First-principles data

According to r2SCAN+D3(BJ), hexagonal BaGa$_{3}$ [P6$_{3}$/mmc, no. 194] (remark: doubtful: it includes the strain energy of another functional's geometry) has a formation energy per atom of -0.43 eV per atom.
At the PET-OMAD-S (machine-learned potential) level, monoclinic YIr$_{3}$ [C2/m, no. 12] shows a formation energy per atom of -0.55 eV per atom.
According to LDA, tetragonal CuSn$_{3}$O$_{4}$ [I4mm, no. 107] (remark: doubtful: it includes the strain energy of another functional's geometry) has a formation energy per atom of -1.24 eV per atom.
At the N12 level, monoclinic In$_{2}$Ga$_{5}$Sb$_{7}$ [Cm, no. 8] shows a formation energy per atom of -0.10 eV per atom.
According to r2SCAN+D3(BJ), a free-standing 2D crystal of rhombohedral HfSHBr [R3m, no. 160] (1 monolayer) has a formation energy per atom of -1.41 eV per atom.
According to WC, trigonal Mg$_{7}$In$_{2}$ [P$\bar{3}$1m, no. 162] has a formation energy per atom of -0.06 eV per atom.
At the r²SCAN level, U4PdPt3Au16 [P-43m] (remark: doubtful: it includes the strain energy of another functional's geometry) shows a formation energy per atom of -0.26 eV per atom.
According to r²SCAN, VMoSn3Te10 [Cm] (remark: doubtful) has a formation energy per atom of -0.18 eV per atom.
At the PBEsol level, RuPd3SiGe3 [Pm] shows a formation energy per atom of -0.50 eV per atom.
According to MACE-MPA-0 (machine-learned potential), tetragonal La$_{2}$ScTe$_{2}$S$_{2}$ [I4/mmm, no. 139] has a formation energy per atom of -1.79 eV per atom.
According to PBEsol, monoclinic Mg$_{2}$Si$_{3}$O$_{8}$ [C2/m, no. 12] has a formation energy per atom of -2.81 eV per atom.
According to r²SCAN, Mo2Rh4CoNi [Ima2] has a formation energy per atom of -0.15 eV per atom.
At the TM level, CaZnGa3 [I-4m2] (remark: doubtful: it includes the strain energy of another functional's geometry) shows a formation energy per atom of -0.40 eV per atom.
At the PBEsol level, orthorhombic W$_{2}$Mo$_{2}$RuRhCo$_{10}$ [Imm2, no. 44] shows a formation energy per atom of -0.11 eV per atom.
At the r2SCAN+D3(BJ) level, a sheet of BiSbSeTe2 [Cm] (1 layer) shows a formation energy per atom of -0.17 eV per atom.
According to r²SCAN, tetragonal Cd$_{2}$SnS$_{4}$ [I$\bar{4}$, no. 82] has a formation energy per atom of -0.64 eV per atom.